DFT results

* Si(100)-(2×1), with one H on each dimer atom, carrying the product of Si-H* + Ru(dmpd)2 → Si-Ru(dmpd)* + Hdmpd (with further changes of bonds), H2 adsorbed, 1.18 nm² cell: r2SCAN+rVV10 (remark: includes a rearrangement of the surface; the precursor's own reaction is doubtful) shortest H–Ru distance between the molecule and the surface (H in the molecule, Ru in the surface) 1.81 Å, (d_ads − d_gas)/d_gas for the molecule's most stretched H-H bond 13 %
* clean ruthenium (0001) surface, bis(ethylcyclopentadienyl)ruthenium adsorbed on a full inhibitor layer of 1-hexene (bound by BuCHCH2 → C6H11* + ½ H2; 4.4 per nm²), less one molecule per cell,, 1.57 nm² periodic slab model: r2SCAN+rVV10 shortest H–Ru distance between the molecule and the surface (H in the molecule, Ru in the surface) 2.72 Å, height of the precursor Ru atom above the topmost heavy atom of the undisturbed layer 0.7 Å, net Bader charge on the adsorbed molecule -0.02 e